First-principles data

DFT (LDA) gives SrAl2C2 (space group P-3m1) a calculated lowest direct bandgap of 1.283 eV.